cubic Al4 As3 P1 (P-43m) | DFT-PBEsol (remark: doubtful) | relative permittivity εr (electronic contribution, averaged over directions) 9.226 | κl,avg (300 K) 48.84 W m-1 K-1 | lattice thermal conductivity (κxx + κyy + κzz)/3 at 300 K with one isotope per element 48.84 W m-1 K-1 | n∞ (orientational average) 3.038